- tetragonal Sr2CoPdN (P4/mmm, #123): HSE06 theoretical band gap 0.0 eV
- tetragonal NiAu3 (I4/mmm, #139): vdW-DF-C09 density of states within about 0.2 eV of the Fermi level 0.576 states/eV per atom, energy relative to the P4/mmm structure 55.30 meV/atom
- rhombohedral Mg3HgSe2Te2 (R3m, #160): PET-OMat-S+D3(BJ) (machine-learned potential) elastic constant C44 12.42 GPa, Poisson's ratio (Hill average) 0.356, longitudinal speed of sound in a polycrystal 3.526 km/s, transverse speed of sound in a polycrystal 1.668 km/s, elastic Debye temperature 180.2 K
- monoclinic Be2ZnCdSe4 (Pm, #6): HSE06 theoretical band gap 2.8 eV
- monoclinic Cd3NCl2I (Pm, #6): HSE06 theoretical smallest direct gap 1.962 eV
- orthorhombic GaAl2P3 (Imm2, #44), under 2 GPa: r²SCAN lowest optical phonon at the zone centre (negative if imaginary) 123.3 cm⁻¹, mean lattice thermal conductivity at 300 K 48.32 W/(m K), mean lattice thermal conductivity at 300 K with a single isotope of each element 49.59 W/(m K)
- tetragonal Rb3NbO4 (I4/mmm, #139): r²SCAN formation energy -1.8 eV/atom
- cubic Cr6PdPtN2 (Fm-3m, #225): PBEsol (remark: doubtful: the cells may be in different spin or electronic states, so their differences needn't come from the stated change; without LO-TO splitting) highest zone-center phonon frequency 682 cm-1
- Sr3CaCu2 (P4/mmm): HSE06 elastic constant C33 37.77 GPa, elastic constant C44 8.51 GPa, Poisson's ratio (Hill average) 0.272, longitudinal speed of sound in a polycrystal 3.144 km/s, transverse speed of sound in a polycrystal 1.760 km/s, elastic Debye temperature 178.0 K
- tetragonal Ti2MoCN2 (I4/mmm, #139): PET-OMAD-S (machine-learned potential) elastic constant C44 118.9 GPa, Poisson's ratio (Hill average) 0.253, longitudinal speed of sound in a polycrystal 8.401 km/s, transverse speed of sound in a polycrystal 4.831 km/s, elastic Debye temperature 750.3 K
- cubic AgNi4Sn (F-43m, #216): TM formation energy 0.0 eV/atom
- Ga2AlPAs2 (Imm2): HSE06 theoretical smallest direct gap 2.006 eV, hole mass (harmonic mean over directions) 0.228 m_e
- tetragonal BaVO2H (P4/mmm, #123): SevenNet-l3i5 (machine-learned potential) volume 13 Å³/atom
- hcp Al, applied [1-100]–[0001] shear of +1.2%: PBEsol lowest optical phonon at the zone centre (negative if imaginary) 145.5 cm⁻¹
- TaRuFe4 (F-43m): AM05 (remark: doubtful: it includes the strain energy of another functional's geometry) formation energy -0.1 eV/atom
- monoclinic SbScSe2Te (Cm, #8): r2SCAN+D3(BJ) volume 28 Å³/atom
- tetragonal B2PAs (P-4m2, #115), under 8 GPa: r²SCAN lowest optical phonon at the zone centre (negative if imaginary) 260.7 cm⁻¹, mean lattice thermal conductivity at 300 K 522.0 W/(m K), lattice thermal conductivity across the c axis at 300 K 558.3 W/(m K), lattice thermal conductivity along the c axis at 300 K 449.5 W/(m K), mean lattice thermal conductivity at 300 K with a single isotope of each element 567.0 W/(m K)
- hexagonal LiTaTe2 (P6_3/mmc, #194): MS-B86bl mean electron effective mass 0.41 m_e
- Li2SrSiO4 (I-42m): SCAN volume 11 Å³/atom
- orthorhombic Mo2CuRh (Pmm2, #25): PBEsol density 10.76 g/cm³, mean distance to the nearest neighbour 2.660 Å, lattice constant a 2.676 Å, lattice constant b 4.343 Å, lattice constant c 4.760 Å, mean distance from the Cu site to its 12 nearest neighbours 2.688 Å
- trigonal SrSi2 (P-3m1, #164): PBEsol+D3(BJ) density of states within about 0.2 eV of the Fermi level 0.211 states/eV per atom, mean Fermi velocity 6.280 10⁵ m/s
- orthorhombic Zr2MoN (Immm, #71): HSE06 (remark: doubtful: it includes the strain energy of another functional's geometry) formation energy -0.7 eV/atom
- cubic BeHg3S4 (P-43m, #215): TM hole mass (harmonic mean over directions) 0.877 m_e
- monoclinic Mg2CdHgSe4 (Pm, #6): r²SCAN shear modulus (Hill average) 10.26 GPa, Young's modulus (Hill average) 27.24 GPa, Poisson's ratio (Hill average) 0.328, longitudinal speed of sound in a polycrystal 2.864 km/s, transverse speed of sound in a polycrystal 1.450 km/s